Computed values

## beta-Si3N4 [P63/m], P on N's site, charge 0, C1 but nearly Cs symmetry, atom: the defect's P, with 3 Si as neighbours
RPBE at r²SCAN's lattice results
Einstein frequency along the stiffest axis (all other atoms fixed): 548 cm-1

## zinc-blende GaAs [F-43m, #216], H–Sn complex (Hᵢ–Sn_Ga), charge 0, C3v symmetry, atom: the defect's H, with 1 Sn as neighbours
r2SCAN results
Einstein frequency along the stiffest axis (all other atoms fixed): 1448 cm-1
Einstein-oscillator wavenumber ν̃_E for one atom vibrating along its second-stiffest axis in an otherwise rigid lattice: 726 cm-1
single-atom vibrational frequency in the softest direction with all other atoms frozen: 725 cm-1

## diamond cubic Si, H–Pt complex (Hᵢ–Pt_Si), charge -1, C1 but nearly Cs symmetry, atom: the defect's H, with 1 Pt as neighbours
r2SCAN results
remark: the ground state's spin is unsure
Einstein frequency along the stiffest axis (all other atoms fixed): 2006 cm-1
Einstein-oscillator wavenumber ν̃_E for one atom vibrating along its second-stiffest axis in an otherwise rigid lattice: 610 cm-1
single-atom vibrational frequency in the softest direction with all other atoms frozen: 555 cm-1

## wurtzite GaN [P6₃mc, #186], S–Fe complex (S_N–Fe_Ga), charge +1, C3v symmetry, atom: the defect's S, with 3 Ga and 1 Fe as neighbours
r2SCAN results
Einstein frequency along the stiffest axis (all other atoms fixed): 368 cm-1
Einstein-oscillator wavenumber ν̃_E for one atom vibrating along its second-stiffest axis in an otherwise rigid lattice: 367 cm-1
single-atom vibrational frequency in the softest direction with all other atoms frozen: 366 cm-1